trigonal Ga₅AlN₄As₂ (No. 156) by DFT-PBEsol (remark: without LO-TO splitting) => top zone-centre optical mode 610 cm⁻¹
monoclinic Mg₂BeO₃ (No. 9) by r2SCAN+D3(BJ)-ATM => electron effective mass m* 0.40 m0
tetragonal MgZn₄STe₄ (No. 82) by MACE-MPA-0 (machine-learned potential) => atomic volume 28.5 Å³/atom
rhombohedral Cs₄STe (No. 166) by DFT (r2SCAN) => atomic volume 52.5 Å³/atom